DFT results

| Formula | Symmetry | System | Method | Remark | Result |
|---|---|---|---|---|---|
| Ga7N3SbAs3 | R3 | - | PET-OMAD-S (machine-learned potential) | - | formation energy -0.2 eV per atom |
| silicon(110) | P2₁/m | H-terminated 9.7 Å slab | TASK | - | conduction band minimum below the vacuum level 3.3 eV |
| Sn₄PbSe₅S | C2/m | - | DFT-r2SCAN | - | volume per atom 28 Å³/atom |
| Cu₂HgSnS₂Te₂ | C2 | neutral V_{Hg} center, supercell size: 32 atoms, reference: pure elements | DFT-PBEsol | - | E_form 0.9 eV |
| palladium selenite | - | neutral V_{Pd} center in a sheet, 40-atom host supercell | AM05 | doubtful: the moment doesn't fit the electron count, so bands are partly filled on this k-mesh | calculated maximum bandgap in the neighbourhood of the Fermi energy 0.710 eV; calculated E_gap (HOMO-LUMO) 0.000 eV |
| Na2ThAg2Se4 | C2/m | - | HISS | - | calculated maximum bandgap in the neighbourhood of the Fermi energy 2.354 eV; calculated E_gap (HOMO-LUMO) 2.354 eV |
| Cs2TeCl4Br2 | I4/mmm | neutral Br vacancy, 36-atom cell | DFT-HSE06 | - | calculated maximum bandgap in the neighbourhood of the Fermi energy 1.587 eV; calculated E_gap (HOMO-LUMO) 1.587 eV; net spin magnetic moment per cell 1 μB; highest spin magnetic moment among all atomic sites 0.343 μB |
| MgSc₂InN | P4/mmm | - | DFT-HSE06 | - | electronic DOS in a window of about ±0.4 eV centered on the Fermi energy 0.127 states/eV per atom |